When Mo2BC (Cmcm, #63) is calculated with r2SCAN+rVV10, the mean atomic volume is 10 Å³/atom.
When Cs4ZnSbCl3 (Pmn21) is calculated with HSE06 hybrid DFT, the formation energy is -1.5 eV per atom.
When LiZnPS4 (I-4) is calculated with r2SCAN+rVV10, the formation energy is -0.8 eV per atom.
We ran r2SCAN+rVV10 on Pt8Pr2B (Amm2, #38) (remark: 4f moments left out) and found that its net magnetization is 0.0 μB/atom.
When Ni8Ta8GeSi7 (Pm, #6) is calculated with r2SCAN meta-GGA, the calculated density is 11.28 g/cm3, the energy relative to competing phases is 110 meV/atom, the E_coh per atom is 6.30 eV per atom and the DOS at E_F is 0.47 per eV per atom.
We ran r2SCAN+rVV10 on CaTlF3 (C2/m, #12) and found that its net magnetization is 0.0 μB/atom.
We ran r2SCAN+rVV10 on SnCu2SrSe4 (Ama2, #40) and found that its mean atomic volume is 25 Å³/atom.
When AcAsS (P4mm) is calculated with r2SCAN+D4, the formation energy is -1.9 eV per atom.